Compound  Case  Functional  Remark  E_B(O 1s) (adsorbate-free surface E_vac = 0, calibrated to one experimental line) [eV]  ΔE_B(O 1s) relative to the substrate line [eV]
hydroxylated α-cristobalite SiO₂(101) (single silanols, 4.9 OH/nm²)  surface O atom (bonded to Si, and to Hf of the adsorbate; 0.3 Å below the adsorbate-free surface's top heavy atom) beside the adsorbed product of the step O-Hf(C5H5)(NMe2)2* + H → O-Hf(C5H5)(NMe2)* + HNMe2 (earlier: HfCp(NMe2)3 binds at O-H and loses NMe2 as HNMe2), coverage = 0.61/nm2  HSE06 ΔSCF on r2SCAN+rVV10 geometries  its lab check passed, but had no case like this; the product may have lower forms  536.41  -1.55
clean α-Al₂O₃(0001)  O atom (bonded to H and C) of intact adsorbed HCOOH, coverage = 0.73/nm2  HSE06 ΔSCF on r2SCAN+rVV10 geometries  at best metastable, as a reacted form is lower; less sure, as electrons probably drifted into a level that the hole pulls down  541.47  6.24
non-crystalline HfO₂ carrying 6.7 OH per nm² of surface  surface O atom (bonded to O and 3 Hf; 4.6 Å below the adsorbate-free surface's top heavy atom; one of 2 alike) beside reacted ClF3 (split into ClF (with no bond to the surface) and 2 × F (on Hf)), coverage = 0.84/nm2  PBEsol ΔSCF on r2SCAN+rVV10 geometries  its lab check passed, but had no case like this; one small patch, and a learned potential made the glass; other products may be lower; less sure, as electrons probably drifted into a level that the hole pulls down  536.74  2.23